Calculated properties

| Formula | Space group | Case | Method | Result |
|---|---|---|---|---|
| CsCuO | Cmcm | temperature: 300 | Boltzmann equation in r²SCAN+U | mean lattice thermal conductivity in r2SCAN+U at 300 K 1.32 W/(m K); lattice thermal conductivity in its worst direction at 300 K by the Boltzmann equation in r2SCAN+U 0.73 W/(m K); ratio of the best direction's lattice thermal conductivity to the worst's at 300 K by the Boltzmann equation in r2SCAN+U 2.99; mean width of the phonons, as a share of their frequency, at 300 K by the Boltzmann equation in r2SCAN+U 5.90 %; share of the lattice thermal conductivity that is tunnelling between modes at 300 K by the Boltzmann equation in r2SCAN+U 9.00 % |
| HfNiO3 | R-3 | - | r²SCAN+U, with HSE06's ε∞ | static permittivity 14 |
| BiDySbAsSe6 | P2_1/m | - | Meep, on r²SCAN with the gap of HSE06 | wire-grid transmittance at 365 nm 58 % |
| AlNi2Zr3N | Fd-3m | - | r2SCAN meta-GGA | net moment 0.0 μB per atom |